DFT results

Crystal; Space group; Method; Maximum first-shell Cd–neighbour separation r_max [Å]
Cd4MgHgSe4Te2; Pmm2; DFT-HSE06; 2.811